Simulation summary

According to r2SCAN, calcium magnesium tungstate (space group C2/m, monoclinic) has a quadrupole coupling size (Mg) of 2.10 MHz, a highest NQR line (Mg) of 0.558 MHz, a field gradient Vzz (W) of 4.30 ×10²¹ V/m² and a field gradient's asymmetry (W) of 0.94. According to r2SCAN, CaVOSe2 (space group C2/m, monoclinic) has a quadrupole coupling size (O) of 0.905 MHz and a highest NQR line (O) of 0.272 MHz. According to r2SCAN, intermetallic Ca2Pd2Ag (space group C2/c, monoclinic) has a quadrupole coupling size (Pd) of 186 MHz, a highest NQR line (Pd) of 50.8 MHz, a field gradient Vzz (Ag) of -8.57 ×10²¹ V/m² and a field gradient's asymmetry (Ag) of 0.18. According to r2SCAN, intermetallic TiNb2Ga2 (space group P4/mbm, tetragonal) has a quadrupole coupling size (Nb) of 12.7 MHz, a highest NQR line (Nb) of 2.08 MHz, a field gradient Vzz (Ga) of -1.78 ×10²¹ V/m², a field gradient's asymmetry (Ga) of 0.29, a quadrupole coupling size (Ga) of 7.37 MHz and a highest NQR line (Ga) of 3.74 MHz. At the r2SCAN level, Zr3NiIr2ZnGa2 (space group Amm2, orthorhombic) shows a quadrupole coupling size (Zn) of 5.82 MHz, a highest NQR line (Zn) of 1.70 MHz, a field gradient Vzz (Ga) of 2.79 ×10²¹ V/m², a field gradient's asymmetry (Ga) of 0.74, a quadrupole coupling size (Ga) of 11.5 MHz and a highest NQR line (Ga) of 6.26 MHz. At the r2SCAN+rVV10 level, CeP2O6F2 (space group P-3m1, trigonal) shows a quadrupole coupling size (O) of 5.48 MHz, a highest NQR line (O) of 1.64 MHz, a field gradient Vzz (F) of 17.2 ×10²¹ V/m² and a field gradient's asymmetry (F) of 0.00. At the r2SCAN level, intermetallic BaSr2In9 (space group R-3m, rhombohedral) shows a quadrupole coupling size (Sr) of 5.75 MHz and a highest NQR line (Sr) of 0.958 MHz. According to r2SCAN, intermetallic SrPt2InSn (space group P4/nmm, tetragonal) has a quadrupole coupling size (In) of 36.8 MHz, a highest NQR line (In) of 6.14 MHz, a field gradient Vzz (Sn) of -3.18 ×10²¹ V/m² and a field gradient's asymmetry (Sn) of 0.00.